Q: What does rSCAN give for Hg3BeS4 [P-43m]?
A: The harmonic average of the effective mass of holes over crystal directions is 0.881 m_e and the median energy of optical transitions is 4.697 eV.

Q: What does WC give for Li5PO [P4/mmm]?
A: The harmonic average of the effective mass of holes over crystal directions is 0.381 m_e.